r²SCAN, with independent particles gives Ru<sub>3</sub>HfB in Pm-3m a thin-film extinction coefficient (k) at λ = 248 nm of 3.11 and a n (film, λ = 248 nm) of 2.05.